Calculated properties

Q: What does RPBE give for the bcc Mo(110) metal-to-metal contact with an interfacial layer of melt-quenched MoO2, ca. 10 Å thick (3 small samples computed, value for the lowest in energy, bottom layer written first and top layer last, close-packed atomic rows parallel) (remark: the same calculation in r2SCAN missed its lab check; a learned potential made the glass; the film has reacted with the leads)?
A: The rigid-separation work at the weakest cleavage plane is 2.09 J m⁻², the W_sep (relaxed) at the weakest rigid cut is 0.16 J m⁻², the unrelaxed separation work between the underlying Mo and the MoO2 is 6.08 J m⁻² and the rigid W_sep of the interface between MoO2 and upper Mo is 5.21 J m⁻².

Task: estimate the ωB97M-V//ωB97X-D3(BJ) result for the gas-phase reaction Ir(CO)(NH3)⁻ → Ir(CO)⁻ + NH3 (remark: not checked against measurements; unsure, as CCSD(T) disagrees; includes a large, rough spin-orbit shift).
Answer: ΔE_diss(0 K) 1.11 eV

Task: estimate the transition-state theory on r2SCAN+rVV10 result for bis(ethylcyclopentadienyl)ruthenium adsorbed on a full inhibitor layer of 3-hexyne (bound by hexyne → C6H9* + ½ H2; 3.4 per nm²) on clean W(110) (lateral cell area 1.48 nm², under 10 Pa of gas) (remark: not checked against measurements; with estimated vibrations).
Answer: common logarithm of the fraction of sites occupied by the intact molecule at equilibrium at 250 °C, disregarding reactions -7.9

Task: estimate the hybrid DFT (HSE06) result for Al on Si's site next to In on Si's site in diamond cubic Si in Fd-3m (charge -1, spin 1/2, about C3v symmetry, nucleus: In with 3 Si at 2.52 Å and 1 Al at 2.71 Å, part of the defect, 2.71 Å from the atom with the most spin) (remark: the isotropic part lacks core polarization).
Answer: indium-115 isotropic HFC constant 59.2 MHz and b(¹¹⁵In) (A∥ = a + 2b) 144 MHz

Task: estimate the r2SCAN-D4/SMD//B3LYP-D4 with no outer waters and a literature proton hydration energy result for the conversion of aqueous [HfCl(OH)(H2O)6]²⁺ to [HfCl(OH)2(H2O)4]⁺ and H⁺ accompanied by loss of one H2O (remark: the same calculation in ωB97M-V/SMD missed its lab check; the method's mean absolute error on like measurements is 4.0 log units).
Answer: pKa (25 °C) -2.1

Task: estimate the RPBE-D3(0) on r2SCAN+rVV10 geometries result for one H atom on unsupported pristine single-layer graphene (activated complex for permeation) (remark: the spin state depends on the k-mesh).
Answer: net magnetic moment 0.00 Bohr magnetons

Q: What does PBE0-D3(BJ)//ωB97X-D3(BJ) give for gaseous Cu(CO) (name: carbonylcopper) (remark: not checked against measurements; a ground state's spin is unsure)?
A: The electron affinity (adiabatic, anion in loosely held pieces) is 0.65 eV and the anion VDE (anion is a weakly bound complex of fragments) is 1.16 eV.

Q: What does rev-vdW-DF2 give for the band of the antisymmetric C-H stretch of CH3 bonded to N (the higher in wavenumber of 2 such; 2 modes per cell) at the reacting site after the step O-H* + SiMe2(NMe2)2 → O-SiMe2(NMe2)* + HNMe2 on hydroxylated α-Al2O3(0001) slab bearing 15.3 bridging OH per square nanometer of surface (computational cell 1.4 nm² in area) (remark: such values missed their lab check in r2SCAN+rVV10; the product may have lower forms)?
A: The intensity-weighted average harmonic wavenumber is 3024 cm^-1.

Q: What does r2SCAN+rVV10 give for a pseudomorphic Ti overlayer on Re(0001) (1 ML film)?
A: The Φ is 4.40 eV, the shortest distance between the first layer and substrate Re atoms is 2.63 Å, the QTAIM (Bader) charge per atom of the first layer is 0.47 e, the absolute Hirshfeld spin moment per atom of the top layer is 0.78 Bohr magnetons and the d-band center of the top layer relative to the Fermi level is 1.32 eV.

Task: estimate the r2SCAN+rVV10 result for AlMe3 adsorbed on bare Cu2O(111) (coverage 0.81 per nm², intact) (remark: at best metastable, as a reacted form is lower in r2SCAN+rVV10).
Answer: d_min(Al_ads-Cu_surf) 2.66 Å, d_min(C_ads-Cu_surf) 1.94 Å, d_min(Al_ads-O_surf) 1.86 Å, largest Δr(Al–C) upon adsorption 0.308 Å and largest Δr(C–H) upon adsorption 0.010 Å

Task: estimate the HSE06 ΔSCF on r2SCAN+rVV10 geometries result for an N atom (in C2H9N2Si; bonded to 2 C and Si) of the adsorbed product of the step N-SiH(NMe2)2* + NH3 → N-SiH(NH2)(NMe2)* + HNMe2 (earlier: SiH(NMe2)3 binds at N-H and loses NMe2 as HNMe2) on Si3N4(0001) (β phase, NH2: 6.0 nm⁻², NH: 6.0 nm⁻²) (θ = 0.67 nm⁻²) (remark: not checked against measurements; the product may have lower forms).
Answer: N 1s XPS chemical shift vs. gas-phase SiH[N(CH3)2]3 (N bonded to 2 C and Si) -1.17 eV

Q: What does HSE06 on r2SCAN geometries give for an O atom (bonded to 1 Ga and 2 Zn; 3.25 Å from the defect) at an O vacancy (charge +2; the missing O was bonded to 1 In, 1 Ga and 2 Zn; nearest metals Zn at 1.8 Å, In at 2.3 Å, Zn at 2.5 Å, Zn at 3.0 Å and Ga at 3.1 Å) in amorphous multicomponent oxide with In, Ga and Zn cations in a mole ratio of 1:1:2 (remark: such values missed their lab check; a learned potential made the glass; includes a lasting rearrangement of the glass)?
A: The ¹⁷O C_Q is 4.65 MHz.

Q: What does ωB97M-V//r2SCAN+rVV10 give for the reaction Hf* + 4 F* + H2(g) → Hf vacancy + HfHF3(g) + HF(g) at a top Hf atom (originally bonded to 5 F and 1 O) on F-covered amorphous HfO2 (6.7 F atoms/nm²) (periodic surface cell, 1.19 nm² in area) (remark: r2SCAN+rVV10 missed its lab check on which materials etch; one patch of a glass that a learned potential made; the surface is metastable, as it has a lower form)?
A: The overall energy of reaction per atom etched is 6.49 eV.

Task: estimate the PBEsol + Boltzmann transport with a constant relaxation time result for the zirconium titanium hydride ZrTi2H4 in No. 227 (DFT-r2SCAN optimised crystal structure) (remark: the same calculation in r2SCAN missed its lab check on Hall coefficients for a constant mean free path; its Fermi surface is small, so slight doping could change this greatly).
Answer: ordinary RH at 295 K (low-field limit, negative if electron-like) -19.2 ×10⁻¹⁰ m³/C

Q: What does ωB97M-V//ωB97X-D3(BJ) give for gaseous CFBrI2 (name: bromofluorodiiodomethane)?
A: The I(5p) character of the hole left by vertical ionisation is 96 % and the root-mean-square (RMS) radius of the orbital from which the electron is removed in vertical ionization is 2.3 Å.

Task: estimate the PBE0-D3(BJ)/SMD//B3LYP-D4 with no outer waters result for the aqueous conversion of [Zr(C2H3O2)(OH)(H2O)6]²⁺ (dodecahedral, singlet, ligand bound by 1 carboxyl O) to [Zr(C2H3O2)(OH)(H2O)5]²⁺ (dodecahedral, singlet, ligand bound by 2 carboxyl O) (balanced by liquid water; ligand, in any protonation state: acetate) (remark: not checked against measurements).
Answer: standard free energy change ΔG° at 25 °C -18.1 kJ mol⁻¹

Task: estimate the LC-ωPBE-D3(BJ)/SMD//B3LYP-D4 result for Si–O scission (cluster: Si(CH3)3-OH, model for: low-k SiCOH, etchant: aq. F⁻) (extra explicit waters: 3, etchant: 1 M, mechanism: associative) (remark: this method missed its lab check; the change with temperature is unreliable).
Answer: log10 of the Eyring rate constant per bond (s⁻¹) at 80 °C and 1 M etchant -4.4

Task: estimate the r2SCAN+rVV10//rev-vdW-DF2 result for Ir(CH3C(CH2)CH3)F5 on Al/Ir-terminated IrAl(110) (remark: the same calculation in rev-vdW-DF2 missed its lab check).
Answer: formation energy relative to Ir(s), CH4(g), HF(g) and H2(g) 3.21 eV

Task: estimate the ωB97M-V//ωB97X-D3(BJ) result for the gas-phase dissociation SnCl2(thf) → SnCl2 + THF (thf: tetrahydrofuran) (remark: not checked against measurements).
Answer: ΔE_diss(0 K) 0.90 eV

Q: What does HISS give for an O vacancy near the Al2O3/4H-SiC(0001) interface (4.8 Å inside the a-Al2O3 layer, measured from interface 1 with the Si-face (0001) of 4H-SiC, site bonded to 4 Al atoms) (remark: one site in one model; a metastable level in HSE06; the same calculation in HSE06 missed its lab check)?
A: The +1/0 CTL referenced to the 4H-SiC VBM is 1.82 eV.

Q: What does r2SCAN+rVV10 on rescaled rev-vdW-DF2 geometries give for one arsenic atom incorporated on the silicon sublattice in the outermost plane of the silicon-terminated (111) face of NiSi2 (remark: the same calculation in rev-vdW-DF2 missed its lab check on pure metals)?
A: The substitutional impurity formation energy (μ_As set by gaseous AsH3 minus 3/2 H2, μ_Si by bulk solid Si) is -0.94 eV and the seg. energy (ref. like site at depth 4.6 Å, negative favors this site) is -1.38 eV.

Q: What does rev-vdW-DF2 give for Si adatom layer on the (10-15) face of ruthenium (slab area 1.35 × 10⁻¹⁴ cm² per cell) (remark: the surface itself rearranges; at best metastable in rev-vdW-DF2)?
A: The ΔEf per adsorbate at 17.7 nm^-2 vs. SiH4(g) and H2(g), mean is -1.01 eV.

Task: estimate the transition-state theory on optB88-vdW//r2SCAN+rVV10 result for the reaction WCl5 → WCl4* + Cl* at a full inhibitor layer of bis(dimethylamino)dimethylsilane (bound by SiMe2(NMe2)2 → SiC4H12N* + C2H6N*; 1.1 per nm²), less one molecule per cell, on TiN (100), bare (lateral cell area 1.78 nm², under 10 Pa of gas) (remark: not checked against measurements; its electronic state is in doubt; the product can fall back, so it assumes a further step that takes 1 s; with estimated vibrations).
Answer: log10 of the net turnover frequency in s⁻¹ at 250 °C, neglecting competing reactions 0.9, log10 of the net turnover frequency in s⁻¹ at 400 °C, neglecting competing reactions 0.8 and log10 of the net turnover frequency in s⁻¹ at 550 °C, neglecting competing reactions 0.9

Task: estimate the r2SCAN+rVV10 result for α-PbO2-type TiO2 with 1 Ga for Ti and 1 Sb for Ti in 8 formula units (lowest arrangement found, stress-free, space group C2) (remark: not checked against measurements; the α-PbO2-type cell's phonons weren't tested).
Answer: min. lattice const. 4.538 Å, second-longest lattice constant 4.917 Å, longest unit-cell edge 5.517 Å, volume per f.u. 30.78 Å^3 and greatest distance of any atom from its ideal site 0.08 Å